Computed values

Calculations on AgInSe2 (R-3m) (+2.4% [1-100] uniaxial strain) with DFT-PBEsol yield an average DOS within approximately ±0.2 eV of the Fermi level of 0.354 states/eV per atom, an average Fermi velocity of 4.760 10⁵ m/s, a strain energy per atom of 2.471 meV atom⁻¹ and a stress along the uniaxial loading direction (positive for tension) of 1.623 GPa.